formula; symmetry; system; functional; remark; energy of formation [eV]
Cl6 Ge1 K2; I4/m; neutral V_K, supercell size: 36 atoms, reference: pure elements; r2SCAN; -; 5.7
F1 O1 Sc1; Fddd; neutral V_O, supercell size: 48 atoms, reference: pure elements; HSE06; -; 6.9
L12 YPd3; -; neutral V_Y, palladium-rich, 32 atoms/cell; MS1; doubtful: it includes the strain energy of another functional's geometry; 2.3
In2Ga2PAs3; Pm; neutral P-on-In antisite (site 2 of 4), 32-atom cell, from the pure elements; r2SCAN+rVV10; doubtful; 2.4